Relaxed structures from a DFT study of SiH2I2 adsorbed on Si-terminated Mo3Si(110) precovered with 14.8 F per nm²

They can include metastable forms and reference structures, such as a clean host or a free molecule. Learned potentials proposed many of the starting structures, and made any amorphous part.

A slab (F20H2I2Mo48Si25), relaxed in rev-vdW-DF2 with the first 32 atoms held:
97
Lattice="11.9807 0 0 -3.9936 11.2955 0 0 0 25" pbc="T T F"
Si 5.99 0 6
Si 9.984 1.412 6
Si 1.997 2.824 6
Si 5.99 4.236 6
Si -1.997 5.648 6
Si 1.997 7.06 6
Si 5.99 8.472 6
Si -1.997 9.884 6
Mo 0.499 0.706 6.865
Mo 3.494 0.706 6.865
Mo -0.499 3.53 6.865
Mo 8.486 3.53 6.865
Mo 4.493 6.354 6.865
Mo 7.488 6.354 6.865
Mo 0.499 9.178 6.865
Mo 3.494 9.178 6.865
Mo 7.987 0.706 7.729
Mo 5.99 2.118 7.729
Mo 3.994 3.53 7.729
Mo 1.997 4.942 7.729
Mo 0 6.354 7.729
Mo -1.997 7.766 7.729
Mo 7.987 9.178 7.729
Mo 5.99 10.589 7.729
Mo 1.498 2.118 8.594
Mo 10.483 2.118 8.594
Mo 6.489 4.942 8.594
Mo 9.485 4.942 8.594
Mo 2.496 7.766 8.594
Mo 5.491 7.766 8.594
Mo -1.498 10.589 8.594
Mo 1.498 10.589 8.594
Si 11.98 -0.001 9.443
Si 4.003 1.428 9.424
Si 7.967 2.832 9.436
Si 0.001 4.252 9.43
Si 3.991 5.63 9.418
Si 0.016 8.45 9.414
Si 3.979 9.9 9.413
Si 7.979 7.051 9.45
Mo -2.529 9.126 10.271
Mo 6.533 9.215 10.28
Mo 9.438 0.636 10.393
Mo 6.529 0.78 10.386
Mo 5.462 3.479 10.405
Mo 2.539 3.579 10.393
Mo 1.472 6.292 10.369
Mo -1.457 6.4 10.395
Mo -0.007 2.119 11.044
Mo 9.983 3.459 11.089
Mo 8.064 4.974 11.132
Mo 4.025 7.77 11.072
Mo -0.024 10.592 11.068
Mo 1.967 0.725 11.167
Mo 6.01 6.326 11.163
Mo 2.001 9.177 11.177
Mo 4.441 1.881 11.976
Mo 7.519 2.29 12.006
Mo 0.474 4.819 11.989
Mo 3.525 5.164 11.964
Mo 8.428 7.854 12.035
Mo -0.456 7.984 11.959
Mo 4.465 10.359 11.976
Mo 7.539 10.504 12.034
Si 5.994 8.402 12.831
Si -1.994 9.925 12.822
Si 2.023 7.647 13.217
Si 1.94 10.672 13.242
Si 10.232 1.999 13.262
Si 9.395 5.328 13.298
Si 1.866 1.951 13.369
Si 6.053 5.068 13.352
F 2.063 5.929 13.536
F 5.809 1.071 13.575
F 10.656 0.417 13.706
F 1.351 3.518 13.703
F 6.507 3.481 13.7
F -0.922 5.364 13.666
F 8.651 1.812 13.856
F 3.455 2.237 13.927
F 4.441 4.793 13.905
F 9.113 6.868 13.942
F 0.448 7.672 13.934
F 3.53 10.682 13.926
F 5.678 8.256 14.415
F -1.649 10.072 14.403
F 10.891 2.705 14.536
F 2.882 8.012 14.516
F 8.941 4.479 14.578
F 1.132 10.245 14.554
F 1.279 1.246 14.676
F 6.59 5.762 14.683
H 7.786 9.854 15.068
Si 7.745 9.974 16.55
I 5.527 10.844 17.142
H -3.208 10.915 17.059
I 8.17 7.749 17.473

A slab (F20H2I2Mo48Si25), relaxed in rev-vdW-DF2 with the first 32 atoms held:
97
Lattice="11.9807 0 0 -3.9936 11.2955 0 0 0 25" pbc="T T F"
Si 5.99 0 6
Si 9.984 1.412 6
Si 1.997 2.824 6
Si 5.99 4.236 6
Si -1.997 5.648 6
Si 1.997 7.06 6
Si 5.99 8.472 6
Si -1.997 9.884 6
Mo 0.499 0.706 6.865
Mo 3.494 0.706 6.865
Mo -0.499 3.53 6.865
Mo 8.486 3.53 6.865
Mo 4.493 6.354 6.865
Mo 7.488 6.354 6.865
Mo 0.499 9.178 6.865
Mo 3.494 9.178 6.865
Mo 7.987 0.706 7.729
Mo 5.99 2.118 7.729
Mo 3.994 3.53 7.729
Mo 1.997 4.942 7.729
Mo 0 6.354 7.729
Mo -1.997 7.766 7.729
Mo 7.987 9.178 7.729
Mo 5.99 10.589 7.729
Mo 1.498 2.118 8.594
Mo 10.483 2.118 8.594
Mo 6.489 4.942 8.594
Mo 9.485 4.942 8.594
Mo 2.496 7.766 8.594
Mo 5.491 7.766 8.594
Mo -1.498 10.589 8.594
Mo 1.498 10.589 8.594
Si 4.001 1.428 9.421
Si 7.963 2.828 9.431
Si 0.023 4.235 9.43
Si 3.987 5.631 9.42
Si 0.016 8.453 9.41
Si 3.979 9.902 9.41
Si 0.006 0.006 9.451
Si 7.98 7.054 9.45
Mo -2.535 9.131 10.277
Mo 6.531 9.223 10.279
Mo 9.44 0.645 10.395
Mo 6.52 0.769 10.372
Mo 5.457 3.484 10.399
Mo 2.53 3.575 10.399
Mo 1.469 6.292 10.371
Mo -1.452 6.413 10.393
Mo 9.983 3.528 11.026
Mo -0.074 2.092 11.119
Mo 8.066 4.974 11.128
Mo 4.023 7.768 11.068
Mo -0.028 10.588 11.068
Mo 1.974 0.728 11.173
Mo 6.011 6.329 11.17
Mo 1.997 9.178 11.181
Mo 4.459 1.888 11.969
Mo 7.513 2.248 11.987
Mo 0.475 4.819 11.988
Mo 3.527 5.169 11.967
Mo 8.427 7.841 12.035
Mo -0.459 7.985 11.96
Mo 4.457 10.367 11.963
Mo 7.547 10.513 12.037
Si 5.993 8.417 12.825
Si -1.998 9.932 12.824
Si 2.018 7.665 13.229
Si 1.977 10.686 13.232
Si 10.524 1.788 13.285
Si 9.412 5.309 13.303
Si 1.912 1.969 13.368
Si 6.065 5.079 13.364
F 5.89 1.101 13.546
F 2.084 5.952 13.543
F 8.87 1.75 13.687
F 1.42 3.542 13.705
F 6.559 3.504 13.7
F -0.907 5.335 13.674
F 10.821 0.252 13.918
F 3.515 2.249 13.916
F 4.461 4.793 13.91
F 9.128 6.844 13.948
F 0.44 7.676 13.94
F 3.556 10.682 13.939
F 5.667 8.257 14.404
F -1.652 10.062 14.405
F 10.994 2.651 14.547
F 2.867 8.044 14.53
F 1.136 10.3 14.537
F 8.964 4.433 14.563
F 1.365 1.265 14.694
F 6.608 5.778 14.689
H 7.87 9.548 15.201
Si 7.83 9.71 16.675
H -3.122 10.664 17.159
I 5.617 10.593 17.266
I 8.261 7.506 17.652

A slab (F20H2I2Mo48Si25), relaxed in rev-vdW-DF2 with the first 32 atoms held:
97
Lattice="11.9807 0 0 -3.9936 11.2955 0 0 0 25" pbc="T T F"
Si 5.99 0 6
Si 9.984 1.412 6
Si 1.997 2.824 6
Si 5.99 4.236 6
Si -1.997 5.648 6
Si 1.997 7.06 6
Si 5.99 8.472 6
Si -1.997 9.884 6
Mo 0.499 0.706 6.865
Mo 3.494 0.706 6.865
Mo -0.499 3.53 6.865
Mo 8.486 3.53 6.865
Mo 4.493 6.354 6.865
Mo 7.488 6.354 6.865
Mo 0.499 9.178 6.865
Mo 3.494 9.178 6.865
Mo 7.987 0.706 7.729
Mo 5.99 2.118 7.729
Mo 3.994 3.53 7.729
Mo 1.997 4.942 7.729
Mo 0 6.354 7.729
Mo -1.997 7.766 7.729
Mo 7.987 9.178 7.729
Mo 5.99 10.589 7.729
Mo 1.498 2.118 8.594
Mo 10.483 2.118 8.594
Mo 6.489 4.942 8.594
Mo 9.485 4.942 8.594
Mo 2.496 7.766 8.594
Mo 5.491 7.766 8.594
Mo -1.498 10.589 8.594
Mo 1.498 10.589 8.594
Si 4.003 1.425 9.402
Si 7.983 2.794 9.397
Si -0.017 4.272 9.406
Si 3.977 5.631 9.416
Si -0.025 8.43 9.434
Si 4.01 9.877 9.411
Si 7.961 11.26 9.432
Si 7.973 7.062 9.459
Mo -2.546 9.125 10.259
Mo 9.431 0.608 10.384
Mo 6.535 0.768 10.394
Mo 5.45 3.453 10.388
Mo 2.55 3.579 10.383
Mo 1.453 6.277 10.388
Mo 6.538 9.224 10.404
Mo -1.478 6.4 10.528
Mo 0.001 2.112 11.013
Mo 8.001 4.902 11.028
Mo 1.963 0.728 11.113
Mo 9.964 3.457 11.092
Mo 5.988 6.238 11.133
Mo 3.965 7.735 11.085
Mo 1.978 9.205 11.061
Mo 0.009 10.602 11.065
Mo 0.461 4.687 11.949
Mo 4.408 1.878 11.966
Mo 7.591 2.36 11.977
Mo 3.567 5.103 11.998
Mo 4.391 10.373 11.97
Mo -0.436 8.001 12.126
Mo 8.317 7.842 12.167
Mo 7.631 10.668 12.158
Si -1.925 9.947 12.648
Si 5.829 8.132 12.886
Si -1.99 5.869 13.136
Si 1.78 10.843 13.114
Si 1.823 2.045 13.26
Si 2.579 7.643 13.275
Si 10.115 2.301 13.357
Si 6.165 5.011 13.402
H 8.486 6.72 13.49
F 10.546 0.694 13.6
F 6.652 3.41 13.634
F 1.536 3.665 13.648
F 5.589 1.182 13.654
F -0.425 5.143 13.739
F 5.465 9.643 13.718
F 2.67 6.034 13.812
F 0.956 7.646 13.758
F 3.372 10.962 13.773
F 8.564 1.985 13.946
F 3.374 2.163 13.93
F 4.604 4.586 13.906
F -1.36 7.174 14.05
H 7.751 10.412 14.073
F 9.247 4.887 14.195
F 5.314 7.309 14.21
Si 8.21 8.959 14.424
F 1.08 1.403 14.528
F 1.119 10.242 14.452
F 3.095 8.396 14.59
F 10.792 2.856 14.688
F 6.808 5.491 14.783
I -1.65 9.904 15.508
I 6.989 8.564 16.547

A slab (F20H2I2Mo48Si25), relaxed in rev-vdW-DF2 with the first 32 atoms held:
97
Lattice="11.9807 0 0 -3.9936 11.2955 0 0 0 25" pbc="T T F"
Si 5.99 0 6
Si 9.984 1.412 6
Si 1.997 2.824 6
Si 5.99 4.236 6
Si -1.997 5.648 6
Si 1.997 7.06 6
Si 5.99 8.472 6
Si -1.997 9.884 6
Mo 0.499 0.706 6.865
Mo 3.494 0.706 6.865
Mo -0.499 3.53 6.865
Mo 8.486 3.53 6.865
Mo 4.493 6.354 6.865
Mo 7.488 6.354 6.865
Mo 0.499 9.178 6.865
Mo 3.494 9.178 6.865
Mo 7.987 0.706 7.729
Mo 5.99 2.118 7.729
Mo 3.994 3.53 7.729
Mo 1.997 4.942 7.729
Mo 0 6.354 7.729
Mo -1.997 7.766 7.729
Mo 7.987 9.178 7.729
Mo 5.99 10.589 7.729
Mo 1.498 2.118 8.594
Mo 10.483 2.118 8.594
Mo 6.489 4.942 8.594
Mo 9.485 4.942 8.594
Mo 2.496 7.766 8.594
Mo 5.491 7.766 8.594
Mo -1.498 10.589 8.594
Mo 1.498 10.589 8.594
Si 4 1.429 9.421
Si 7.964 2.825 9.43
Si 0.024 4.232 9.431
Si 3.986 5.631 9.421
Si 0.015 8.453 9.41
Si 3.978 9.902 9.409
Si 0.007 0.006 9.45
Si 7.98 7.054 9.45
Mo -2.537 9.132 10.277
Mo 6.529 9.224 10.278
Mo 9.44 0.647 10.394
Mo 6.518 0.768 10.371
Mo 5.457 3.484 10.399
Mo 2.529 3.576 10.4
Mo 1.467 6.291 10.372
Mo -1.453 6.414 10.395
Mo 9.985 3.531 11.026
Mo -0.08 2.086 11.129
Mo 8.062 4.968 11.12
Mo 4.023 7.767 11.069
Mo -0.029 10.587 11.069
Mo 1.977 0.73 11.172
Mo 6.013 6.331 11.173
Mo 1.997 9.178 11.181
Mo 4.461 1.89 11.968
Mo 7.512 2.242 11.988
Mo 0.475 4.815 11.989
Mo 3.528 5.171 11.969
Mo 8.428 7.84 12.035
Mo -0.461 7.987 11.963
Mo 4.454 10.37 11.96
Mo 7.548 10.515 12.034
Si 5.995 8.423 12.823
Si -1.999 9.935 12.822
Si 2.02 7.667 13.231
Si 1.977 10.688 13.23
Si 10.554 1.749 13.3
Si 9.43 5.281 13.291
Si 1.92 1.976 13.367
Si 6.07 5.091 13.372
F 5.902 1.106 13.543
F 2.091 5.955 13.545
F 8.893 1.722 13.674
F 6.563 3.516 13.703
F 1.425 3.55 13.703
F -0.894 5.322 13.683
F 3.524 2.261 13.913
F 4.467 4.807 13.916
F 9.125 6.816 13.922
F 0.442 7.675 13.938
F 3.555 10.678 13.94
F 10.843 0.218 13.957
F 5.663 8.296 14.404
F -1.666 10.097 14.403
F 8.969 4.41 14.55
F 2.865 8.049 14.534
F 1.129 10.308 14.531
F 11.001 2.629 14.559
F 1.377 1.278 14.696
F 6.617 5.793 14.696
H 8.061 8.911 15.323
Si 8.438 9.035 16.754
H -3.159 10.425 17.106
I -1.618 7.565 17.176
I 6.489 8.384 18.083

A slab (F20H2I2Mo48Si25), relaxed in rev-vdW-DF2 with the first 32 atoms held:
97
Lattice="11.9807 0 0 -3.9936 11.2955 0 0 0 25" pbc="T T F"
Si 5.99 0 6
Si 9.984 1.412 6
Si 1.997 2.824 6
Si 5.99 4.236 6
Si -1.997 5.648 6
Si 1.997 7.06 6
Si 5.99 8.472 6
Si -1.997 9.884 6
Mo 0.499 0.706 6.865
Mo 3.494 0.706 6.865
Mo -0.499 3.53 6.865
Mo 8.486 3.53 6.865
Mo 4.493 6.354 6.865
Mo 7.488 6.354 6.865
Mo 0.499 9.178 6.865
Mo 3.494 9.178 6.865
Mo 7.987 0.706 7.729
Mo 5.99 2.118 7.729
Mo 3.994 3.53 7.729
Mo 1.997 4.942 7.729
Mo 0 6.354 7.729
Mo -1.997 7.766 7.729
Mo 7.987 9.178 7.729
Mo 5.99 10.589 7.729
Mo 1.498 2.118 8.594
Mo 10.483 2.118 8.594
Mo 6.489 4.942 8.594
Mo 9.485 4.942 8.594
Mo 2.496 7.766 8.594
Mo 5.491 7.766 8.594
Mo -1.498 10.589 8.594
Mo 1.498 10.589 8.594
Si 4.01 1.459 9.441
Si 7.974 2.789 9.401
Si 3.964 5.619 9.383
Si 7.996 7.083 9.398
Si 0.015 8.465 9.447
Si 3.993 9.891 9.448
Si 7.976 11.292 9.393
Si 0.006 4.217 9.475
Mo 1.431 6.283 10.314
Mo -1.429 6.425 10.279
Mo 9.417 0.642 10.396
Mo 6.519 0.74 10.429
Mo 5.493 3.491 10.437
Mo 2.522 3.586 10.4
Mo -2.544 9.127 10.395
Mo 6.523 9.255 10.403
Mo 7.987 4.966 11.003
Mo 5.985 6.325 10.979
Mo -0.038 10.595 11.025
Mo 2.014 0.678 11.07
Mo 9.984 3.538 11.108
Mo 4.017 7.756 11.059
Mo -0.034 2.074 11.165
Mo 1.992 9.201 11.15
Mo 7.457 2.352 12.02
Mo 3.578 5.083 11.983
Mo 8.333 7.594 12.037
Mo 7.714 10.79 11.967
Mo 4.519 2.013 12.073
Mo 4.473 10.46 12.075
Mo 0.378 4.894 12.216
Mo -0.421 7.802 12.196
Si 9.879 5.679 12.622
Si 2.126 7.143 12.728
Si 5.856 7.835 12.992
Si -1.957 9.723 12.966
F 9.399 2.78 13.133
F 2.644 1.965 13.419
Si 1.682 10.206 13.425
Si 10.637 1.452 13.519
Si 1.751 3.387 13.638
F 4.998 0.417 13.696
F 9.25 0.527 13.767
H -0.946 8.361 13.784
F 5.551 9.306 13.755
F 8.759 8.787 13.855
F 7.133 2.181 14.025
F 3.097 4.398 14.003
H 0.375 4.887 14.025
F 3.197 10.545 14.008
F 7.535 11.265 14.024
F 4.966 2.876 14.068
F 2.744 7.367 14.23
Si -0.227 6.461 14.307
F -1.582 10.612 14.267
F 5.819 6.959 14.358
F 1.06 9.492 14.716
F 10.884 2.161 14.927
F 1.332 3.062 15.145
I 9.438 5.672 15.296
Si 5.922 2.685 15.428
F 6.89 3.92 15.678
F 6.326 1.291 16.062
F 4.71 3.068 16.404
I 0.853 6.631 16.512

A slab (F20H2I2Mo48Si25), relaxed in rev-vdW-DF2 with the first 32 atoms held:
97
Lattice="11.9807 0 0 -3.9936 11.2955 0 0 0 25" pbc="T T F"
Si 5.99 0 6
Si 9.984 1.412 6
Si 1.997 2.824 6
Si 5.99 4.236 6
Si -1.997 5.648 6
Si 1.997 7.06 6
Si 5.99 8.472 6
Si -1.997 9.884 6
Mo 0.499 0.706 6.865
Mo 3.494 0.706 6.865
Mo -0.499 3.53 6.865
Mo 8.486 3.53 6.865
Mo 4.493 6.354 6.865
Mo 7.488 6.354 6.865
Mo 0.499 9.178 6.865
Mo 3.494 9.178 6.865
Mo 7.987 0.706 7.729
Mo 5.99 2.118 7.729
Mo 3.994 3.53 7.729
Mo 1.997 4.942 7.729
Mo 0 6.354 7.729
Mo -1.997 7.766 7.729
Mo 7.987 9.178 7.729
Mo 5.99 10.589 7.729
Mo 1.498 2.118 8.594
Mo 10.483 2.118 8.594
Mo 6.489 4.942 8.594
Mo 9.485 4.942 8.594
Mo 2.496 7.766 8.594
Mo 5.491 7.766 8.594
Mo -1.498 10.589 8.594
Mo 1.498 10.589 8.594
Si 4.001 1.428 9.421
Si 7.963 2.828 9.431
Si 0.023 4.234 9.43
Si 3.987 5.631 9.42
Si 0.016 8.454 9.41
Si 3.979 9.902 9.41
Si 0.006 0.006 9.451
Si 7.98 7.054 9.45
Mo -2.535 9.131 10.277
Mo 6.53 9.223 10.279
Mo 9.44 0.646 10.395
Mo 6.52 0.769 10.372
Mo 5.457 3.484 10.399
Mo 2.53 3.575 10.399
Mo 1.469 6.292 10.371
Mo -1.452 6.413 10.393
Mo 9.983 3.528 11.026
Mo -0.074 2.092 11.119
Mo 8.066 4.974 11.128
Mo 4.023 7.768 11.068
Mo -0.028 10.588 11.069
Mo 1.974 0.728 11.173
Mo 6.011 6.329 11.17
Mo 1.997 9.177 11.181
Mo 4.459 1.888 11.969
Mo 7.513 2.247 11.987
Mo 0.476 4.819 11.988
Mo 3.527 5.169 11.968
Mo 8.427 7.841 12.035
Mo -0.459 7.985 11.96
Mo 4.456 10.366 11.963
Mo 7.547 10.513 12.037
Si 5.993 8.417 12.825
Si -1.998 9.932 12.824
Si 2.018 7.665 13.23
Si 1.977 10.686 13.232
Si 10.524 1.787 13.285
Si 9.412 5.309 13.303
Si 1.913 1.968 13.369
Si 6.066 5.079 13.364
F 5.892 1.101 13.546
F 2.084 5.952 13.543
F 8.87 1.749 13.687
F 1.421 3.542 13.705
F 6.559 3.505 13.701
F -0.906 5.335 13.673
F 10.822 0.251 13.919
F 3.516 2.248 13.917
F 4.461 4.793 13.911
F 9.128 6.844 13.948
F 0.44 7.676 13.941
F 3.556 10.681 13.938
F 5.667 8.257 14.404
F -1.652 10.062 14.405
F 10.995 2.651 14.547
F 2.867 8.044 14.53
F 1.136 10.301 14.537
F 8.965 4.433 14.563
F 1.365 1.265 14.694
F 6.609 5.779 14.689
H 7.872 9.541 15.202
Si 7.829 9.701 16.677
H -3.125 10.657 17.163
I 5.613 10.579 17.265
I 8.265 7.498 17.653

A slab (F20Mo48Si24), relaxed in rev-vdW-DF2 with the first 32 atoms held:
92
Lattice="11.9807 0 0 -3.9936 11.2955 0 0 0 25" pbc="T T F"
Si 5.99 0 6
Si 9.984 1.412 6
Si 1.997 2.824 6
Si 5.99 4.236 6
Si -1.997 5.648 6
Si 1.997 7.06 6
Si 5.99 8.472 6
Si -1.997 9.884 6
Mo 0.499 0.706 6.865
Mo 3.494 0.706 6.865
Mo -0.499 3.53 6.865
Mo 8.486 3.53 6.865
Mo 4.493 6.354 6.865
Mo 7.488 6.354 6.865
Mo 0.499 9.178 6.865
Mo 3.494 9.178 6.865
Mo 7.987 0.706 7.729
Mo 5.99 2.118 7.729
Mo 3.994 3.53 7.729
Mo 1.997 4.942 7.729
Mo 0 6.354 7.729
Mo -1.997 7.766 7.729
Mo 7.987 9.178 7.729
Mo 5.99 10.589 7.729
Mo 1.498 2.118 8.594
Mo 10.483 2.118 8.594
Mo 6.489 4.942 8.594
Mo 9.485 4.942 8.594
Mo 2.496 7.766 8.594
Mo 5.491 7.766 8.594
Mo -1.498 10.589 8.594
Mo 1.498 10.589 8.594
Si 0.007 0.006 9.449
Si 4 1.428 9.421
Si 7.963 2.827 9.43
Si 0.024 4.233 9.43
Si 3.987 5.632 9.422
Si 7.98 7.054 9.449
Si 0.015 8.453 9.41
Si 3.979 9.902 9.409
Mo -2.536 9.132 10.278
Mo 6.529 9.224 10.278
Mo 9.438 0.647 10.393
Mo 6.518 0.769 10.372
Mo 5.457 3.485 10.399
Mo 2.53 3.575 10.399
Mo 1.469 6.292 10.371
Mo -1.452 6.413 10.393
Mo 9.984 3.53 11.024
Mo -0.078 2.088 11.125
Mo 8.065 4.972 11.124
Mo 4.024 7.77 11.072
Mo -0.031 10.586 11.071
Mo 1.976 0.728 11.174
Mo 6.012 6.332 11.174
Mo 1.997 9.178 11.175
Mo 4.457 1.892 11.968
Mo 7.513 2.244 11.987
Mo 0.474 4.816 11.987
Mo 3.527 5.169 11.968
Mo 8.428 7.831 12.028
Mo -0.46 7.987 11.962
Mo 4.453 10.37 11.962
Mo 7.545 10.524 12.029
Si 6.004 8.429 12.828
Si -2.012 9.925 12.829
Si 2.025 7.664 13.223
Si 1.966 10.691 13.224
Si 10.545 1.756 13.294
Si 9.42 5.304 13.294
Si 1.917 1.975 13.368
Si 6.068 5.084 13.366
F 5.893 1.107 13.545
F 2.09 5.953 13.544
F 8.886 1.729 13.677
F 1.421 3.548 13.701
F 6.565 3.511 13.701
F -0.901 5.332 13.675
F 10.834 0.225 13.947
F 3.521 2.262 13.913
F 4.464 4.796 13.912
F 9.13 6.835 13.945
F 0.448 7.678 13.938
F 3.543 10.679 13.938
F 5.724 8.319 14.419
F -1.732 10.038 14.42
F 10.998 2.637 14.55
F 2.877 8.046 14.522
F 1.115 10.308 14.524
F 8.968 4.424 14.551
F 1.378 1.273 14.694
F 6.607 5.787 14.692
